Computed values

compound	space group	theory	relative energy E_rel (reference: R3m structure) [meV/atom]
SiC	P63/mmc	PET-OMat-S (machine-learned potential)	786.8